According to MN12-SX, AlBiSe (P21/m) has a calculated minimum vertical band gap of 1.255 eV.
According to PET-OMAD-S (machine-learned potential), ScIn2Al (No. 123) has a K0 of 69 GPa.